The (001) surface of SrCaAg [C2/m] (21.7 Å film) was studied in hybrid DFT (HSE06), where its near-Fermi-level density of states (DOS, window half-width ≈ 0.2 eV) equals 0.664 states/eV per atom.
Within DFT (r2SCAN), tetragonal Nb4GaSb2 (101) [I4/mcm] (11.2 Å thick film) is found to have a near-Fermi-level density of states (DOS, window half-width ≈ 0.2 eV) of 0.614 states/eV per atom.
tetragonal Ta5Mo4 (100) [I4/mmm] (9.6 Å thick film) was studied in hybrid DFT (HSE06), where its near-Fermi-level density of states (DOS, window half-width ≈ 0.2 eV) equals 0.634 states/eV per atom.
tetragonal CoPt2Pd [P4/mmm] was studied in DFT (PBEsol), where its near-Fermi-level density of states (DOS, window half-width ≈ 0.2 eV) equals 1.008 states/eV per atom, its average Fermi velocity equals 4.047 10⁵ m/s, its spin polarisation of the electronic states near the Fermi level equals -26.24 %, its arithmetic mean of the Voigt and Reuss shear moduli equals 105.5 GPa, its Hill-averaged Young's modulus equals 277.4 GPa and its single-crystal elastic constant C11 equals 456.8 GPa.